Simulation summary

Q: What does r2SCAN give for TlRb₂As [Amm2]?
A: The v_t (polycrystal) is 1.232 km/s and the elastic-constant Debye temperature T_D is 119.8 K.

Q: What does r2SCAN give for Zn₂Au₂Pb₃P₄ [P3̄m1] (under +3.6% shear between [112̄0] and [0001])?
A: The mean nearest-neighbour distance is 2.611 Å, the minimum distance from Pb to its nearest neighbors is 3.027 Å and the maximum first-shell Pb–neighbour separation r_max is 3.627 Å.

Q: What does PBEsol+DMFT give for WMoGe₄ [Cmmm] (at p = 12 GPa)?
A: The maximum dynamically screened moment of a d shell in the paramagnetic state is 0.017 μB, the largest instantaneous d-shell magnetic moment is 1.692 μB and the quasiparticle mass enhancement is 1.035.

Task: estimate the MS-B86bl result for Ni₂MnAs [P4/mmm] (ε_biax = -2.4% in the (001) plane, all other strains zero).
Answer: net spin moment 0.01 μB/atom

Task: estimate the PET-OMat-S (machine-learned potential) result for AlIrLu [P6̄2m].
Answer: formation enthalpy -0.98 eV per atom

Q: What does LDA give for VW3O8 [Imm2] (remark: doubtful: it includes the strain energy of another functional's geometry)?
A: The ΔE vs. Immm order is -14.12 meV atom⁻¹.

Task: estimate the PBEsol+SOC result for Si₂CGe [Pmc2₁].
Answer: density of states within about 0.2 eV of the Fermi energy 0.084 states/eV per atom

Task: estimate the HISS result for HfTiNbSn [P4mm] (+1.6% biaxial strain in the (001) plane, other dimensions held).
Answer: theoretical bandgap 0.00 eV